DFT results

## Sn₂BiSb₃Te₈ [R3m]
r2SCAN+rVV10 results
cell parameter a: 4.353 Å
lattice parameter c: 84.28 Å

## MoIr₃ [P6₃/mmc], chromium-on-molybdenum substitution, 1 in 6
PBEsol results
cell parameter a: 5.464 Å
lattice parameter c: 4.354 Å
mean distance between the dopant and its 12 nearest neighbours: 2.695 Å
volume change per atom: -0.944 %

## CdZn₂Te₃ [Cm], boron-on-zinc substitution, 1 in 10
r2SCAN results
cell parameter a: 7.611 Å
unit-cell edge length b: 13.23 Å
lattice parameter c: 4.373 Å
mean distance between the dopant and its 4 nearest neighbours: 2.396 Å
volume change per atom: -1.803 %

## cubic Laves phase SmRh₂, copper-on-rhodium substitution, 25% Cu
PBEsol results
cell parameter a: 7.442 Å
mean distance between the dopant and its 6 nearest neighbours: 2.581 Å
volume change per atom: -2.083 %